Computed values

Compound  System  Functional  Remark  Result
Nb at the Ru/TiN coincidence phase boundary, (0001) plane of Ru against the Ti-terminated (111) plane of TiN  lowest-energy site, one solute atom per 1.01 nm², 16:13 surface unit cell match, twist angle 13.9°, TiN strain 0.3% and 0.3%  r2SCAN  an idealized interface, with no sites tried inside the TiN  shortest Nb-Ru distance from the solute 2.61 angstrom; Bader charge of the niobium solute 1.32 e; magnetic moment of the Nb solute (Hirshfeld) 0.00 Bohr magnetons; atomic volume of the Nb solute (Voronoi) 14.1 Å3
aqueous reaction in which the HO<sub>2</sub>⁻ anion oxidizes the germanium–silicon bond of the SiGe model cluster GeH(SiH<sub>3</sub>)(OH)-SiH<sub>3</sub>  reactants plus 3 explicit H2O, etchant conc. 1 M, multistep oxidative route  B3LYP-D4/C-PCM  this method missed its lab check; ωB97M-V's barriers for Ge and SiGe are far above those from measured etch rates  rise in G at 25 °C evaluated between the same two points as the ωB97M-V barrier 22.0 kJ mol⁻¹